Calculated properties

We ran r²SCAN+rVV10 on a surface Si atom (bonded to Si and 2 Ge, and to O of the adsorbate; level with the adsorbate-free surface's top heavy atom) beside reacted tBuCOOH (turned into C5H11O2 (with H from the slab, on Si)) on Si0.5Ge0.5(100)-(2×1), with one H on each dimer atom (coverage 0.82 per nm²) (remark: one random arrangement of the alloy; other products may be lower) and found that its bonded Si–Si distance is 2.36 angstrom, its minimum Si–Ge bond length is 2.41 angstrom, its longest Si–Ge bond length is 2.45 angstrom and its silicon–oxygen bond distance to the adsorbate is 1.65 angstrom. When the complex formed by substitutional arsenic and a silicon self-interstitial (As_Si–Si_i) in diamond cubic silicon in Fd-3m (+1 charge state, slightly distorted from Cs to C1 symmetry) is calculated with HSE06 at r²SCAN's lattice (remark: the structure may be metastable in r2SCAN; further local modes may be missing), the shortest Si–Si bond length at the defect (64-site supercell, single k-point) is 2.305 angstrom.